{"formula": "orthorhombic ordered NiGe0.5Si0.5", "sg": "Pmn21", "xc": "PBE", "lowest ω_opt(Γ) (< 0 if imaginary) [cm^-1]": 118.6}